intermetallic TiNiCu [I4mm], uniaxial [110] strain of -1% / DFT (LDA) / density of states within about 0.2 eV of the Fermi energy: 0.483 states/eV per atom / mean Fermi velocity ⟨v_F⟩: 3.529 10⁵ m/s / total energy per atom referenced to zero strain: 1.239 meV/atom / uniaxial tensile stress (negative in compression): -3.067 GPa
TaSnS4 (tantalum tin sulfide) [Cmmm], P = 3 GPa / DFT (PBEsol) / a: 8.335 angstrom / unit-cell edge length b: 8.229 angstrom / unit cell dimension c: 3.677 angstrom / crystal density: 5.636 g/cm3 / mean nearest-neighbour distance: 2.431 angstrom / ⟨d_NN⟩ (Ta site, 6-fold coordination): 2.424 angstrom
Pd4Al3Pb [R3] / PET-MAD-S 1.6 (machine-learned potential) / formation energy: -0.7 eV/atom
W3Sb7 (tungsten antimonide) [Im-3m] / SevenNet-0 (machine-learned potential) / V/N: 22 Å³ per atom
Hf2PtNiGe2 [P-4m2] / r²SCAN+rVV10 (remark: doubtful: it includes the strain energy of another functional's geometry) / formation energy: -0.9 eV/atom
PbGa [Pm-3m] / PET-MAD-S 1.6 (machine-learned potential) / formation energy: 0.2 eV/atom
PtZnOSe [R3m] / optB86b-vdW / V/N: 15 Å³ per atom
ordered Cd0.25Zn0.25Hg0.5Te [P-42m], uniaxial [001] strain of +3% / DFT (LDA) / V/N: 32 Å³ per atom